DFT results

r2SCAN run on monoclinic GaAlAs₂ in #12 finished: bulk modulus = 68 GPa
PBEsol run on orthorhombic FeCo₂PtNi₄ in #47 finished: bulk modulus = 231 GPa
r2SCAN run on hexagonal Hf₅Ga₄ in #193 finished: bulk modulus = 124 GPa
r2SCAN run on rhombohedral Ti₂WCo₆Ni₃ in #160 finished: bulk modulus = 251 GPa